DFT results

## TlTaBr3Cl3 (R3m)
r²SCAN+rVV10 results
formation energy: -1.29 eV/atom

## cubic Na₁₅Pb₄ (I-43d, #220)
r²SCAN results
formation energy: -0.21 eV/atom

## LaRhGe3 (I4mm)
r²SCAN results
formation energy: -0.80 eV/atom

## VW4Mo4 (Fmmm)
r²SCAN results
formation energy: -0.05 eV/atom

## orthorhombic SrIr (Cmcm, #63)
r²SCAN results
formation energy: -0.33 eV/atom

## spinel CdAl₂S₄
r²SCAN+rVV10 results
formation energy: -1.15 eV/atom

## Ga3O3N (Ima2)
r²SCAN results
formation energy: -1.59 eV/atom

## In7AlP8 (F-43m)
HSE results
formation energy: -0.38 eV/atom

## hexagonal MnP₂O₇ (P6₃/m, #176)
r²SCAN+U results
formation energy: -2.24 eV/atom

## trigonal ZnHfN₂ (P3m1, #156)
r²SCAN results
formation energy: -1.17 eV/atom

## ZrBr (R-3m)
r²SCAN+D4 results
formation energy: -1.18 eV/atom

## orthorhombic Ti₃Nb₂B₆ (Cmmm, #65)
r²SCAN results
formation energy: -0.94 eV/atom

## tetragonal TlNi₂S₂ (I4/mmm, #139)
r²SCAN results
formation energy: -0.39 eV/atom

## Na2MnCr2O6 (Cmcm)
r²SCAN+U results
formation energy: -2.19 eV/atom

## Ba3SrTa2O9 (P63/m)
HSE results
formation energy: -3.09 eV/atom

## perovskite YTiO₃
HSE results
formation energy: -3.43 eV/atom

## monoclinic La₂CrO₆ (C2/c, #15)
r²SCAN results
formation energy: -3.04 eV/atom

## cubic HgF₂ (Fm-3m, #225)
r²SCAN results
formation energy: -1.61 eV/atom
experiment: formation enthalpy -422.6 kJ/mol (cubic, 298 K)

## tetragonal Hf₅FeSb₂ (I4/mcm, #140)
r²SCAN results
formation energy: -0.44 eV/atom

## cubic Ca₆SnO₈ (Fm-3m, #225)
r²SCAN results
formation energy: -2.98 eV/atom

## Rb2U3O8(TeO3)2 (P-1)
r²SCAN results
formation energy: -2.56 eV/atom

## orthorhombic TaS₅ (Cmcm, #63)
rev-vdW-DF2 results
formation energy: -0.48 eV/atom

## orthorhombic MnCoB₃ (Cmcm, #63)
r²SCAN results
formation energy: -0.29 eV/atom

## MgZn23Ga24O24N24 (Cm)
r²SCAN results
formation energy: -1.10 eV/atom

## Rh3Al4 (R-3m)
r²SCAN results
formation energy: -0.98 eV/atom

## rhombohedral Sr₃EuRhO₆ (R-3c, #167)
r²SCAN results
formation energy: -2.65 eV/atom

## hexagonal Laves phase YRu₂
r²SCAN results
formation energy: -0.31 eV/atom

## orthorhombic ScGa₁₅Mo₈O₄₈ (Fmm2, #42)
r²SCANh results
formation energy: -2.06 eV/atom

## orthorhombic Sr₃Sn₂O₇ (Cmcm, #63)
r²SCAN+rVV10 results
formation energy: -2.65 eV/atom

## orthorhombic Sr₇Cu₈VO₁₆ (Imm2, #44)
r²SCAN+U results
formation energy: -1.90 eV/atom

## tetragonal Ag₂BeSnSe₄ (I-42m, #121)
r²SCAN results
formation energy: -0.41 eV/atom

## SrCuScTe3 (Cmcm)
HSE06+D3 results
formation energy: -1.35 eV/atom